Crystal  Case  Method  Remark  E<sub>B</sub>(Hf 4f, with defect) − E<sub>B</sub>(Hf 4f, same atom without defect) [eV]  Hf 4f core-level shift in the initial-state approximation, with respect to the same atom in the absence of the defect [eV]  Final-state relaxation contribution to the Hf 4f BE shift vs. the same atom with no defect [eV]
(001)-oriented monoclinic HfO<sub>2</sub> on amorphous SiO<sub>2</sub>  Hf atom (bonded to 6 O at 1.92 to 2.22 Å; 4.0 Å from the defect's centre; 1.7 Å into the monoclinic HfO2 from the interface) at interstitial H (charge +1; 0.5 Å into the amorphous SiO2 from the interface) in a stack  PBEsol ΔSCF on HSE06 geometries  atoms' shifts narrowly missed their lab check; one small model of the interface; the frozen core made Hf's shifts 21% too large in test molecules  0.29  0.30  -0.01